PBEsol on HSE06 geometries predicts that a zirconium–oxygen defect pair (Zr_{Al}–O_{N}) in w-AlN (charge 0, spin 1, about Cs symmetry, nucleus: Al with 1 O at 1.82 Å and 3 N at 1.85 to 1.88 Å, 3.21 Å from the atom with the most spin, mean of 2 alike) (remark: the ground state is unsure) has an aluminum-27 nuclear quadrupole coupling eQV_zz/h of 8.87 MHz and a net spin within the atom's Voronoi cell of 0.011 electrons.
DFT-HSE06 gives a zinc–germanium defect pair (Zn_{Al}–Ge_{Al}) in α-Al2O3 (charge +1, spin 1/2, about C1 symmetry, nucleus: Al with 6 O at 1.85 to 1.95 Å, 1.86 Å from the atom with the most spin) an aluminum-27 nuclear quadrupole coupling eQV_zz/h of -1.89 MHz, an EFG asymmetry parameter η of 0.74, a net spin within the atom's Voronoi cell of -0.003 electrons, a l = 0 projected spin population in the atom's PAW sphere of -0.001 electrons, a p contribution to the site's PAW-sphere spin magnetisation of -0.001 electrons and a d-projected spin magnetization within the atom's PAW sphere of -0.001 electrons.